1. Sr-Pt-In compound SrPt4In (#216): r²SCAN lattice constant a 7.692 Å
2. niobium vanadium nitride Nb3V2N5 (#187): r²SCAN lattice constant a 2.878 Å, lattice constant c 13.90 Å